Ca4BiSbO (space group Cmcm) by RPBE (remark: doubtful: it includes the strain energy of another functional's geometry) -> energy of mixing from Ca4Sb2O and Ca4Bi2O in the I4/mmm structure 0.996 meV/atom